First-principles data

AlAu2Sc3Zn3 (space group #8) by r²SCAN-L → DOS near EF (about ±0.4 eV) 0.594 states/eV per atom
CuPt6Zr (space group #123) by mBEEF → DOS near EF (about ±0.4 eV) 0.771 states/eV per atom
CaPd2Au4 (space group I4/mmm), Cd substituting for Pd, 1 in 8 by OFR2 (remark: doubtful: it includes the strain energy of another functional's geometry) → substitution energy E_sub -0.41 eV
Ca2InRh4Sb3 (space group #115), neutral antimony monovacancy (5-fold site), 30-atom cell, from the pure elements by BEEF-vdW (remark: doubtful: it includes the strain energy of another functional's geometry) → defect formation energy 2.72 eV